Simulation summary

## rearranged form of bare C54-TiSi2(001), after adsorbing 11.5 F per nm², removal of one surface atom as TiF4(g), 1.57 nm² cell
rev-vdW-DF2//r2SCAN+rVV10 results
remark: not checked against measurements; a rebuilt layer, which a real surface needn't reach; an upper bound
ΔE_removal at the most favorable site found, with any ligands drawn from the surface: 3.09 eV

## 4H-SiC(000-1):H (1 ML H on the top C layer) after substitution of 9.2 H nm⁻² by Cl, removal of one surface atom as SiCl4(g), 0.98 nm² cell
RPBE//r2SCAN+rVV10 results
remark: not checked against measurements; a rebuilt layer, which a real surface needn't reach; an upper bound; on the hexagonally stacked one of this polytype's two terraces
ΔE_removal at the most favorable site found, with any ligands drawn from the surface: 4.16 eV

## F adsorbed on clean Ag(100), coverage 12.0 nm⁻², removal of one surface atom as Ag(g), 1.33 nm² cell
rev-vdW-DF2//r2SCAN+rVV10 results
remark: not checked against measurements; a rebuilt layer, which a real surface needn't reach; an upper bound
ΔE_removal at the most favorable site found, with any ligands drawn from the surface: 3.25 eV

## initially bare Cu2O(111), after adsorbing 4.8 HCl per nm², removal of one surface atom as H2O(g), 1.24 nm² cell
RPBE//r2SCAN+rVV10 results
remark: not checked against measurements; a rebuilt layer, which a real surface needn't reach; an upper bound
ΔE_removal at the most favorable site found, with any ligands drawn from the surface: 0.42 eV

## Ge(111):H (one H atop each top-layer Ge atom) at an added H coverage of 4.8 per nm², removal of one surface atom as GeH2(g), 1.25 nm² cell
r2SCAN+rVV10 results
remark: not checked against measurements; a rebuilt layer, which a real surface needn't reach; an upper bound
ΔE_removal at the most favorable site found, with any ligands drawn from the surface: 2.35 eV

## initially bare cubic TaN(100), after replacing 2.6 N per nm² by 2 O each, removal of one surface atom as Ta(g), 0.77 nm² cell
RPBE//r2SCAN+rVV10 results
remark: not checked against measurements; a rebuilt layer, which a real surface needn't reach; an upper bound; r2SCAN+rVV10's magnetism here may be an artefact; the starting surface has a lower form
ΔE_removal at the most favorable site found, with any ligands drawn from the surface: 8.27 eV

## Br adsorbed on clean Ru(10-10), coverage 6.5 nm⁻², removal of one surface atom as RuBr4(g), 0.92 nm² cell
RPBE//r2SCAN+rVV10 results
remark: not checked against measurements; an upper bound; its electronic state is in doubt; r2SCAN+rVV10's magnetism here may be an artefact
ΔE_removal at the most favorable site found, with any ligands drawn from the surface: 6.25 eV

## initially bare tetragonal SrTiO3(001), SrO-ended, after adsorbing 2.5 HF per nm², removal of one surface atom as SrF2(g), 1.21 nm² cell
RPBE//r2SCAN+rVV10 results
remark: not checked against measurements; an upper bound
ΔE_removal at the most favorable site found, with any ligands drawn from the surface: 3.14 eV